Calculated properties

| Compound | Space group | Functional | Result |
|---|---|---|---|
| Na10Be4Si4O17 | P-43m | r2SCAN meta-GGA | ΔE$_{f}$ -2.6 eV per atom |
| Mn1 O1 Se1 Sr1 | P2$_{1}$/m, No. 11 | r2SCAN meta-GGA | F$_{vib}$ including zero-point energy at 50 K 37 meV atom⁻¹; F$_{vib}$ including zero-point energy at 100 K 33 meV atom⁻¹; F$_{vib}$ including zero-point energy at 200 K 14 meV atom⁻¹; F$_{vib}$ including zero-point energy at 298 K -15 meV atom⁻¹; F$_{vib}$ including zero-point energy at 600 K -145 meV atom⁻¹; F$_{vib}$ including zero-point energy at 1000 K -376 meV atom⁻¹ |